post-spinel Mn2NaO4 | r2SCAN+U | elastic constant C44 69.4 GPa | elastic constant C55 55.2 GPa | elastic constant C66 72.4 GPa
Ni4YLa (F-43m, No. 216) | r²SCAN | elastic constant C11 159 GPa | elastic constant C12 96.4 GPa | elastic constant C44 47.6 GPa
Sr5Ti2N6 (P-1) | r²SCAN | elastic constant C24 -7.9 GPa | elastic constant C25 2.4 GPa | elastic constant C26 -6.6 GPa | elastic constant C34 -0.7 GPa | elastic constant C35 2.9 GPa | elastic constant C36 11.2 GPa
Pt2PdSc3 (P-3m1, No. 164) | r²SCAN | elastic constant C11 204 GPa | elastic constant C12 113 GPa | elastic constant C13 106 GPa | elastic constant C33 205 GPa | elastic constant C44 38.6 GPa | elastic constant C14 7.7 GPa
C9H8Br2O3 (P21, No. 4) | r2SCAN+rVV10 | elastic constant C44 6.9 GPa | elastic constant C55 6.3 GPa | elastic constant C66 11.0 GPa | elastic constant C15 -1.8 GPa | elastic constant C25 -0.2 GPa | elastic constant C35 4.3 GPa
Pt2Pd7Ca2Sr (R-3m, No. 166) | r²SCAN | elastic constant C11 165 GPa | elastic constant C12 94.0 GPa | elastic constant C13 88.5 GPa | elastic constant C33 203 GPa | elastic constant C44 39.9 GPa | elastic constant C14 16.0 GPa
Ir4Ga3Al (P4/mmm) | r²SCAN | elastic constant C11 341 GPa | elastic constant C12 193 GPa | elastic constant C13 211 GPa | elastic constant C33 319 GPa | elastic constant C44 86.3 GPa | elastic constant C66 91.9 GPa
Ba2GeO4 (P21/c, No. 14) | r²SCAN | elastic constant C44 34.6 GPa | elastic constant C55 24.2 GPa | elastic constant C66 37.5 GPa | elastic constant C15 -10.0 GPa | elastic constant C25 -3.2 GPa | elastic constant C35 -0.6 GPa
PdTe2Se4 (Cmmm, No. 65) | r2SCAN+rVV10 | elastic constant C44 4.5 GPa | elastic constant C55 28.6 GPa | elastic constant C66 7.4 GPa
InGeAsS (P3m1, No. 156) | r2SCAN+rVV10 | elastic constant C11 106 GPa | elastic constant C12 26.5 GPa | elastic constant C13 15.7 GPa | elastic constant C33 27.6 GPa | elastic constant C44 12.3 GPa | elastic constant C14 -7.3 GPa
GaCuZr4 (I422, No. 97) | r²SCAN | elastic constant C11 180 GPa | elastic constant C12 71.0 GPa | elastic constant C13 91.4 GPa | elastic constant C33 150 GPa | elastic constant C44 26.2 GPa | elastic constant C66 55.4 GPa
C2H4LiO5P (P21/c, No. 14) | r2SCAN+rVV10 | elastic constant C11 53.9 GPa | elastic constant C12 15.7 GPa | elastic constant C13 31.1 GPa | elastic constant C22 52.0 GPa | elastic constant C23 25.6 GPa | elastic constant C33 55.6 GPa